Calculated properties

| Compound | Space group | Functional | Result |
|---|---|---|---|
| Ni3Ir2B2 | C2/m | r²SCAN | V_zz(Ir) 8.02 ×10²¹ V/m²; EFG asymmetry parameter η at the Ir site 0.60; magnitude of C_Q(Ir) 158 MHz; highest nuclear quadrupole resonance frequency of iridium 83.7 MHz |
| Gd3Mg3PtGe2 | P-62m, No. 189 | r²SCAN | V_zz(Pt) 10.6 ×10²¹ V/m²; EFG asymmetry parameter η at the Pt site 0.17 |
| Y6IrI10 | P-1, No. 2 | r2SCAN+rVV10 | V_zz(Ir) 49.0 ×10²¹ V/m²; EFG asymmetry parameter η at the Ir site 0.05; magnitude of C_Q(Ir) 966 MHz; highest nuclear quadrupole resonance frequency of iridium 483 MHz |
| LaIrPH | P4/nmm, No. 129 | r²SCAN | V_zz(Ir) -8.46 ×10²¹ V/m²; EFG asymmetry parameter η at the Ir site 0.00 |
| Fe5Pd6Au | Immm | r²SCAN | V_zz(Au) 5.79 ×10²¹ V/m²; EFG asymmetry parameter η at the Au site 0.77; magnitude of C_Q(Au) 76.6 MHz; highest nuclear quadrupole resonance frequency of gold 41.9 MHz |
| Cs2K3AuP2 | P6_3/mmc, No. 194 | r2SCAN+rVV10 | V_zz(Au) -62.1 ×10²¹ V/m²; EFG asymmetry parameter η at the Au site 0.00 |
| Mg2IrIn | I-4m2, No. 119 | r²SCAN | V_zz(Ir) -9.62 ×10²¹ V/m²; EFG asymmetry parameter η at the Ir site 0.00; magnitude of C_Q(Ir) 190 MHz; highest nuclear quadrupole resonance frequency of iridium 94.9 MHz |
| Y6RhS4 | Cmcm, No. 63 | r²SCAN | V_zz(Rh) -13.1 ×10²¹ V/m²; EFG asymmetry parameter η at the Rh site 0.57 |
| HfPdAu | P4/nmm, No. 129 | r²SCAN | V_zz(Au) -20.0 ×10²¹ V/m²; EFG asymmetry parameter η at the Au site 0.00; magnitude of C_Q(Au) 264 MHz; highest nuclear quadrupole resonance frequency of gold 132 MHz |
| Hg2CdSe2S | Cmc2_1, No. 36 | r2SCAN+rVV10 | V_zz(Hg) -3.31 ×10²¹ V/m²; EFG asymmetry parameter η at the Hg site 0.65; magnitude of C_Q(Hg) 31.0 MHz; highest nuclear quadrupole resonance frequency of mercury 16.5 MHz |
| Sc5Co4Ir | P4/mmm | r²SCAN | V_zz(Ir) -5.38 ×10²¹ V/m²; EFG asymmetry parameter η at the Ir site 0.00; magnitude of C_Q(Ir) 106 MHz; highest nuclear quadrupole resonance frequency of iridium 53.0 MHz |
| Nb4AuC2Sb | P-6m2 | r²SCAN | V_zz(Au) -36.5 ×10²¹ V/m²; EFG asymmetry parameter η at the Au site 0.00; magnitude of C_Q(Au) 483 MHz; highest nuclear quadrupole resonance frequency of gold 242 MHz; V_zz(C) 0.01 ×10²¹ V/m² |
| AgPtTe4 | C2/m, No. 12 | r2SCAN+rVV10 | V_zz(Pt) 4.77 ×10²¹ V/m²; EFG asymmetry parameter η at the Pt site 0.08 |
| La8Co4Au | C2/m, No. 12 | r²SCAN | V_zz(Au) -47.6 ×10²¹ V/m²; EFG asymmetry parameter η at the Au site 0.34; magnitude of C_Q(Au) 629 MHz; highest nuclear quadrupole resonance frequency of gold 320 MHz |
| AgAuSn2Te4 | P2/m, No. 10 | r2SCAN+rVV10 | V_zz(Au) 1.97 ×10²¹ V/m²; EFG asymmetry parameter η at the Au site 0.35; magnitude of C_Q(Au) 26.0 MHz; highest nuclear quadrupole resonance frequency of gold 13.3 MHz |
| LaIrGe | Pnma | r²SCAN | V_zz(Ir) 26.4 ×10²¹ V/m²; EFG asymmetry parameter η at the Ir site 0.08 |
| Y2Au6Ga | P-3m1, No. 164 | r²SCAN | V_zz(Au) -7.31 ×10²¹ V/m²; EFG asymmetry parameter η at the Au site 0.35; magnitude of C_Q(Au) 96.6 MHz; highest nuclear quadrupole resonance frequency of gold 49.3 MHz |
| VNi2PdPt | P2_1/m, No. 11 | r²SCAN | V_zz(Pt) -6.25 ×10²¹ V/m²; EFG asymmetry parameter η at the Pt site 0.08 |
| Ba3Lu2IrO9 | P-3m1, No. 164 | r²SCAN | V_zz(Ir) 1.59 ×10²¹ V/m²; EFG asymmetry parameter η at the Ir site 0.37 |
| Rb2AuI8 | C2/m, No. 12 | r2SCAN+rVV10 | V_zz(Au) 16.4 ×10²¹ V/m²; EFG asymmetry parameter η at the Au site 0.08 |
| HfRhPdAu | Pmmm, No. 47 | r²SCAN | V_zz(Au) 9.62 ×10²¹ V/m²; EFG asymmetry parameter η at the Au site 0.95 |
| CsAuSe | Cmcm, No. 63 | r2SCAN+rVV10 | V_zz(Au) -49.9 ×10²¹ V/m²; EFG asymmetry parameter η at the Au site 0.13 |
| CaMgPt2Al2 | P-3m1, No. 164 | r²SCAN | V_zz(Pt) 16.8 ×10²¹ V/m²; EFG asymmetry parameter η at the Pt site 0.00 |
| NaIrIn3 | Cmmm, No. 65 | r²SCAN | V_zz(Ir) -8.03 ×10²¹ V/m²; EFG asymmetry parameter η at the Ir site 0.86 |
| Pd2Pt5Cu | I4/mmm | r²SCAN | V_zz(Pd) -0.01 ×10²¹ V/m² |
| FeCo7Ir2 | P-1, No. 2 | r²SCAN | V_zz(Ir) -1.40 ×10²¹ V/m²; EFG asymmetry parameter η at the Ir site 0.79; magnitude of C_Q(Ir) 27.5 MHz; highest nuclear quadrupole resonance frequency of iridium 15.1 MHz |
| Mg3PtZn | Pmmn, No. 59 | r²SCAN | V_zz(Pt) 12.2 ×10²¹ V/m²; EFG asymmetry parameter η at the Pt site 0.82 |
| Ca6PtSb2 | P-62m, No. 189 | r2SCAN+rVV10 | V_zz(Pt) 19.5 ×10²¹ V/m²; EFG asymmetry parameter η at the Pt site 0.00 |
| RuPt2Al4 | R-3m | r²SCAN | V_zz(Pt) -5.73 ×10²¹ V/m²; EFG asymmetry parameter η at the Pt site 0.00 |
| NiPd5Au2 | Pbam | r²SCAN | V_zz(Au) -4.14 ×10²¹ V/m²; EFG asymmetry parameter η at the Au site 0.09 |
| Zr3IrPtAuZn3 | P-6, No. 174 | r²SCAN | V_zz(Ir) 39.5 ×10²¹ V/m²; EFG asymmetry parameter η at the Ir site 0.00 |
| BaAu2SnS4 | C222_1, No. 20 | r2SCAN+rVV10 | V_zz(Au) -46.9 ×10²¹ V/m²; EFG asymmetry parameter η at the Au site 0.15 |